* TlCu2Te2 (space group I4/mmm), r2SCAN structure: LAK + Boltzmann transport with a constant mean free path (remark: the same calculation in r2SCAN missed its lab check; the mean Hall coefficient's sign depends on the scattering that is assumed; so anisotropic that a polycrystal's value can lie far from the mean) ordinary Hall coefficient R_0 at 295 K in a weak field parallel to a (negative for electron-like carriers) -1.37 ×10⁻¹⁰ m³/C, low-field ordinary R_H (295 K, H ∥ c) 5.45 ×10⁻¹⁰ m³/C, directional mean of the ordinary Hall coefficient for ω_cτ ≪ 1 at 295 K (R_H < 0 for electrons) 0.905 ×10⁻¹⁰ m³/C
* hydroxylated α-cristobalite SiO2(101) (single silanols, 4.9 OH/nm²), O atom (in C6H19GaHfN3O2; bonded to Ga and Hf) of the adsorbed product of the step Ga-O-H* + Hf(NMe2)4 → Ga-O-Hf(NMe2)3* + HNMe2 (earlier: GaMe3 binds at O-H and loses Me as CH4, then H2O replaces the grafted group's Me with OH, releasing CH4 (twice)), surface coverage 0.61 nm⁻²: HSE06 ΔSCF on r2SCAN+rVV10 geometries (remark: its lab check passed, but had no case like this; the product may have lower forms) O 1s core-level binding energy (CLBE, from the surface's pre-adsorption vacuum level, aligned to one measured peak) 536.03 eV, O 1s binding energy shift relative to the substrate peak -1.92 eV
* gas-phase reaction WF6 + Si(NH2)4 → W(NH2)F5 + SiF(NH2)3, second reactant: a molecular model of an amino group; surface modeled: silicon nitride: ωB97M-V//ωB97X-D3(BJ) transmission coefficient κ (Eckart tunneling, highest TS, 100 °C) 1, transmission coefficient κ (Eckart tunneling, highest TS, 200 °C) 1, transmission coefficient κ (Eckart tunneling, highest TS, 300 °C) 1, transmission coefficient κ (Eckart tunneling, highest TS, 400 °C) 1
* vacant Ni site at the Si-terminated (011) facet of NiSi (structure type MnP), lowest-energy termination, no surface reconstruction: r²SCAN (remark: not checked against measurements; a lower path may exist) effective attempt frequency ν* (Vineyard) for migration along [100] 110 THz, abs(ν‡), imaginary mode at the transition state, along [100] 2.6 THz
* gaseous TaFCl2, name: dichlorofluorotantalum: ωB97M-V//ωB97X-D3(BJ) (remark: a ground state's spin is unsure; spin-contaminated) lowest-energy spin multiplicity 1
* adsorbed H atom on the bare (110) surface of GaAs, coverage of 0.74 nm⁻²: r2SCAN+rVV10 Q_Bader(adsorbate), net -0.21 e, adsorption-induced vacuum level shift -0.10 eV, absolute net spin population of the adsorbate from Hirshfeld analysis 0.00 μ_B
* V_O close to the interface in SiO2/Si(001) model 2, 2.5 Å from interface 1 in a-SiO2, coordinated by 2 Si: TASK (remark: one site in one model; shallow levels aren't counted) charge state of lowest formation energy over the whole Si band gap 0.00 e
* gaseous SnCp(OH), name: (cyclopentadienyl)(hydroxo)tin: ωB97M-V//ωB97X-D3(BJ) (remark: not checked against measurements) vertical ionization energy 8.54 eV, adiabatic IE 8.00 eV, VEA 0.03 eV, adiabatic electron affinity (rearranged anion) 0.52 eV, vertical detachment energy (VDE) of the structurally rearranged anion 1.28 eV